r²SCAN molecular dynamics gives the recoil ejection of HfCl from the surface of Cl-modified a-HfO₂ (O → 2 Cl, 2.5 per nm²), initially bare (19.79 eV recoil along the outward surface normal applied to HfCl as a unit, bridging ligands included, 3 Hf-O, 3 Hf-Cl and 1 Cl-Hf surface bonds, Hf 3.63 Å beneath the topmost atom, 1.19 nm² supercell, T = 0 K, single MD trajectory, fragment taken as the kicked atoms with any ligands carried along, less any that detached) (remark: may be off, as the trajectory didn't conserve energy well; a learned potential made the glass) a normal kinetic energy of the departing fragment at 13.94 fs of 17.03 eV, a normal kinetic energy of the departing fragment at 25.82 fs of 13.62 eV, a normal kinetic energy of the departing fragment at 40.99 fs of 10.25 eV, a normal kinetic energy of the departing fragment at 58.67 fs of 7.84 eV, a normal kinetic energy of the departing fragment at 79.24 fs of 5.88 eV and a normal kinetic energy of the departing fragment at 103.26 fs of 4.12 eV.

LAK on r²SCAN geometries gives AlSb (space group F-43m) doped with Se to 1.1×10²¹ cm⁻³ (6.25% substitution of Sb) (without spin-orbit coupling, r2SCAN+rVV10 cell size and shape kept as before doping, periodically spaced neutral dopants) (remark: not checked against measurements) a spectral weight of the band crossing E_F after unfolding of 65 %, a Se character of the band at the Fermi surface of 7.3 % and a replaced-atom character of the undoped band at the Fermi surface of 3.5 %.